Computed values

Ba2Pd4AgBi3 in P-4m2, no. 115 by r2SCAN+rVV10 -> maximum ρλ over the transport axes 42.8 ×10⁻¹⁶ Ω m²
MgMnSe2 in P4/mmm, no. 123 by r2SCAN -> ab-plane effective electron mass 0.40 m0, conduction-band effective mass along c 0.35 m0
VIr5 in Cmmm, no. 65, 193Ir Mössbauer resonance by r2SCAN -> mean isomer shift δ with respect to metallic iridium 0.47 mm/s
ScPt3Si2 in C2/m, no. 12 by r2SCAN -> formation energy per atom -1.01 eV/atom